First-principles data

According to r2SCAN+rVV10, SiF4 adsorbed on α-cristobalite SiO2(101) with 2.4 × 10¹⁴ OSiMe3 and 2.4 × 10¹⁴ OH per cm² (coverage 0.61 per nm², intact) (remark: one of several forms of this termination; at best metastable, as a reacted form is lower in r2SCAN+rVV10) has a deformation energy of the surface of 0.06 eV, an adsorbate distortion energy of 0.02 eV, an interaction energy between the distorted adsorbate and distorted surface of -0.52 eV, a change in nonlocal dispersion energy on adsorption of -0.30 eV, a zero-point vibrational energy difference upon adsorption of 0.02 eV and an ω_max of the adsorbate (harmonic) of 1029 cm⁻¹.
According to r2SCAN+rVV10, N2O adsorbed at the bare (110) facet of RuAl (coverage 1.00 per nm², intact) (remark: at best metastable, as a reacted form is lower in r2SCAN+rVV10) has a deformation energy of the surface of 0.22 eV, an adsorbate distortion energy of 3.15 eV, an interaction energy between the distorted adsorbate and distorted surface of -4.55 eV, a change in nonlocal dispersion energy on adsorption of -0.21 eV, a zero-point vibrational energy difference upon adsorption of -0.03 eV and an ω_max of the adsorbate (harmonic) of 1519 cm⁻¹.
According to r2SCAN+rVV10, HCl adsorbed on bare GaAs(110) (coverage 0.74 per nm², intact) (remark: at best metastable, as a reacted form is lower in r2SCAN+rVV10) has a deformation energy of the surface of 0.02 eV, an adsorbate distortion energy of 0.00 eV, an interaction energy between the distorted adsorbate and distorted surface of -0.35 eV, a change in nonlocal dispersion energy on adsorption of -0.13 eV, a zero-point vibrational energy difference upon adsorption of 0.03 eV and an ω_max of the adsorbate (harmonic) of 2880 cm⁻¹.
At the r2SCAN+rVV10 level, BuPO3H2 adsorbed on hydroxylated monoclinic HfO2(-111), with 2.3 terminal OH and 2.3 bridging OH per nm² (coverage 0.76 per nm², intact) (remark: at best metastable, as a reacted form is lower in r2SCAN+rVV10) shows a deformation energy of the surface of 0.61 eV, an adsorbate distortion energy of 0.57 eV, an interaction energy between the distorted adsorbate and distorted surface of -3.84 eV and a change in nonlocal dispersion energy on adsorption of -0.55 eV.
At the r2SCAN+rVV10 level, 1,2,4-triazole adsorbed on Ru(0001), with a quarter layer of O in hcp hollows (2×2) (coverage 0.99 per nm², intact) shows a deformation energy of the surface of 0.08 eV, an adsorbate distortion energy of 0.05 eV, an interaction energy between the distorted adsorbate and distorted surface of -1.93 eV and a change in nonlocal dispersion energy on adsorption of -0.39 eV.
According to r2SCAN+rVV10, Cl2/Si(110):H, with each top-layer Si bonded to a single H (coverage 0.80 per nm², intact) (remark: at best metastable, as a reacted form is lower in r2SCAN+rVV10) has a deformation energy of the surface of 0.01 eV, an adsorbate distortion energy of 0.01 eV, an interaction energy between the distorted adsorbate and distorted surface of -0.24 eV, a change in nonlocal dispersion energy on adsorption of -0.11 eV, a zero-point vibrational energy difference upon adsorption of 0.01 eV and an ω_max of the adsorbate (harmonic) of 472 cm⁻¹.
According to r2SCAN+rVV10, the H2O + clean bixbyite In2O3(111) system (coverage 0.56 per nm², intact) has a deformation energy of the surface of 0.07 eV, an adsorbate distortion energy of 0.06 eV, an interaction energy between the distorted adsorbate and distorted surface of -1.13 eV, a change in nonlocal dispersion energy on adsorption of -0.11 eV, a zero-point vibrational energy difference upon adsorption of 0.09 eV and an ω_max of the adsorbate (harmonic) of 3811 cm⁻¹.
At the r2SCAN+rVV10 level, SiBr4/NiSi(010), clean surface, Pnma setting (b shortest) (coverage 0.89 per nm², intact) (remark: the thin slab distorts; the surface is metastable, as it has a lower form; at best metastable, as a reacted form is lower in r2SCAN+rVV10) shows a deformation energy of the surface of 0.08 eV, an adsorbate distortion energy of 0.02 eV, an interaction energy between the distorted adsorbate and distorted surface of -0.91 eV, a change in nonlocal dispersion energy on adsorption of -0.48 eV, a zero-point vibrational energy difference upon adsorption of 0.01 eV and an ω_max of the adsorbate (harmonic) of 493 cm⁻¹.
According to r2SCAN+rVV10, SiPh(OMe)3 adsorbed on TiN(111), with a full layer of NH in the places of the next N (coverage 0.68 per nm², intact) (remark: an idealized termination) has a deformation energy of the surface of 0.04 eV, an adsorbate distortion energy of 0.05 eV, an interaction energy between the distorted adsorbate and distorted surface of -0.97 eV and a change in nonlocal dispersion energy on adsorption of -0.66 eV.
According to r2SCAN+rVV10, Hf(MeCp)2Me(OMe) adsorbed on Mo(110), with half a layer of O in threefold hollows (2×1) (coverage 0.55 per nm², intact) (remark: at best metastable, as a reacted form is lower in r2SCAN+rVV10) has a deformation energy of the surface of 0.15 eV, an adsorbate distortion energy of 1.36 eV, an interaction energy between the distorted adsorbate and distorted surface of -3.18 eV and a change in nonlocal dispersion energy on adsorption of -0.91 eV.
At the r2SCAN+rVV10 level, Al(NMe2)3 adsorbed on bare Co(0001) (coverage 0.68 per nm², intact) shows a deformation energy of the surface of 0.32 eV, an adsorbate distortion energy of 1.62 eV, an interaction energy between the distorted adsorbate and distorted surface of -4.56 eV and a change in nonlocal dispersion energy on adsorption of -0.98 eV.
At the r2SCAN+rVV10 level, atomic O adsorbed on Si0.5Ge0.5(100)-(2×1), with one Cl on each dimer atom (coverage 0.82 per nm²) (remark: one random arrangement of the alloy; a bond of the surface opens) shows a deformation energy of the surface of 1.15 eV, an interaction energy between the distorted adsorbate and distorted surface of -7.70 eV, a change in nonlocal dispersion energy on adsorption of -0.07 eV, a zero-point vibrational energy difference upon adsorption of 0.09 eV and an ω_max of the adsorbate (harmonic) of 1012 cm⁻¹.
According to r2SCAN+rVV10, SiH2(NMe2)2 adsorbed on bare monoclinic ZrO2(-111) (coverage 0.75 per nm², intact) has a deformation energy of the surface of 0.53 eV, an adsorbate distortion energy of 2.06 eV, an interaction energy between the distorted adsorbate and distorted surface of -4.80 eV and a change in nonlocal dispersion energy on adsorption of -0.74 eV.
At the r2SCAN+rVV10 level, MoCl5 on unpassivated CoSi2(111), Si-Co-Si trilayer-terminated (coverage 0.91 per nm², intact) (remark: at best metastable, as a reacted form is lower in r2SCAN+rVV10) shows a deformation energy of the surface of 0.53 eV, an adsorbate distortion energy of 2.39 eV, an interaction energy between the distorted adsorbate and distorted surface of -6.30 eV, a change in nonlocal dispersion energy on adsorption of -0.73 eV, a zero-point vibrational energy difference upon adsorption of 0.01 eV and an ω_max of the adsorbate (harmonic) of 386 cm⁻¹.
At the r2SCAN+rVV10 level, HexSH adsorbed on bare RuO2(110) (coverage 0.85 per nm², intact) (remark: the slab's magnetism is unchecked; the slab's magnetism is probably much exaggerated; at best metastable, as a reacted form is lower in r2SCAN+rVV10) shows a deformation energy of the surface of 0.17 eV, an adsorbate distortion energy of 0.30 eV, an interaction energy between the distorted adsorbate and distorted surface of -3.03 eV and a change in nonlocal dispersion energy on adsorption of -0.80 eV.
According to r2SCAN+rVV10, the Si2Cl6 adsorption complex on clean Ir(111) (coverage 0.98 per nm², intact) (remark: at best metastable, as a reacted form is lower in r2SCAN+rVV10) has a deformation energy of the surface of 0.00 eV, an adsorbate distortion energy of 0.08 eV, an interaction energy between the distorted adsorbate and distorted surface of -0.87 eV and a change in nonlocal dispersion energy on adsorption of -0.68 eV.